Computed values

* YGaO3 (Pm-3m): GGA-PBEsol lowest optical phonon at the zone centre (negative if imaginary) -164.6 cm⁻¹, mean electronic relative permittivity 5.034, long-wavelength refractive index (mean over directions) 2.244, birefringence (extraordinary less ordinary index) 0.000
* Al₃Au₄La (P4/mmm): r²SCAN elastic constant C33 170.3 GPa, elastic constant C44 26.64 GPa, Poisson's ratio (Hill average) 0.370, longitudinal speed of sound in a polycrystal 3.670 km/s, transverse speed of sound in a polycrystal 1.669 km/s, elastic Debye temperature 206.2 K
* BrI₃Mg₄Te₂ (Cm): PBEsol+D3 volume 28.8 Å³/atom
* Au₂InTi₃ (P4/mmm), pressurized to 4 GPa: GGA-PBEsol density of states within about 0.2 eV of the Fermi level 1.130 states/eV per atom, spin polarisation near the Fermi level -0.44 %
* CaCu (Pm3̄m), at the lattice parameters of CaZn: LDA (VWN) density of states within about 0.2 eV of the Fermi level 0.825 states/eV per atom, mean Fermi velocity 5.598 10⁵ m/s
* GdMn₂Si₂ (I4/mmm), +1.6% biaxial strain parallel to (001), zero out-of-plane strain: optPBE-vdW net magnetic moment 2.11 μB/atom; vs lab value: unstrained GdMn2Si2 (ThCr2Si2 type, I4/mmm): saturation moment per atom = 0.874 μB (powder, 4.2 K, at 20 kOe, Faraday method)
* Ag3AsO3 (R3c): MACE-MPA-0 (machine-learned potential) shear modulus (Hill average) 14.80 GPa, Young's modulus (Hill average) 40.48 GPa, elastic constant C11 58.20 GPa, elastic constant C12 33.39 GPa, elastic constant C13 51.23 GPa, elastic constant C33 122.2 GPa
* Mg₂PbSn₂Te₅ (I4mm): HSE computed band gap 0.66 eV
* Co₁₂Mo₂TaW (P6̄m2), (0001)-plane biaxial strain: +2%: EAM (force field) volume 12.5 Å³/atom
* AlCo₃Mn₂ (Cmmm), ε_[001] = +1%, uniaxial: r²SCAN density of states within about 0.2 eV of the Fermi level 0.403 states/eV per atom, spin polarisation near the Fermi level 66.19 %, largest spin moment on one atom 2.961 μB
* C₃Hf₆N (C2): PET-OMAD-S (machine-learned potential) (remark: without LO-TO splitting) highest zone-center phonon frequency 613 cm-1
* CrMn₂Se₄ (P4̄2m): M06-SX (remark: doubtful) largest spin moment on one atom 4.400 μB